{"formula": "H-covered GaN(0001) surface", "case": "reaction GaCH3(g) → GaCH3* (adsorption of a growth species), H on 3 of every 4 surface atoms, 1.05 nm² slab cell", "xc": "r2SCAN+rVV10", "remark": "not checked against measurements", "adsorption energy (negative if bound) [eV]": -2.50}